Simulation summary

| Formula | Space group | System | Functional | Remark | Result |
|---|---|---|---|---|---|
| baddeleyite-type HfO2 | - | Ni in an interstitial position (Ni_i), total magnetic moment 1 μB for q = +3 and 0 μB for q = +2 | DD-r2SCAN | such values missed their lab check | emission width at 0 K (electron capture at charge +3) 0.51 eV |
| baddeleyite (ZrO2) | - | interstitial Zr (Zr_i), total spin moment of 0 μB in the 0 charge state and 1 μB in the -1 charge state, with a metastable structure in the 0 charge state | DD-r2SCAN | a lower electronic state was found; one vibration describes it poorly; the host also self-traps holes; such values missed their lab check | emission width at 0 K (hole capture at charge -1) 0.38 eV |
| 2H-AlN | - | N-site vacancy neighboring Al-site Si (V_N–Si_Al), total spin moment of 1 μB in the +3 charge state and 0 μB in the +2 charge state, with a metastable structure in the +3 charge state | DD-r2SCAN | one charge is never the lowest (negative U); the pair isn't bound at some charges; such values missed their lab check | emission width at 0 K (electron capture at charge +3) 0.54 eV |
| α-Al2O3 | R-3c | interstitial Ta, net spin 2 μB at charge -1 and 1 μB at charge -2, in a metastable form at charge -1 | HSE06 | one charge is never the lowest (negative U); such values missed their lab check | emission width at 0 K (electron capture at charge -1) 0.64 eV; emission width at 0 K (hole capture at charge -2) 0.65 eV |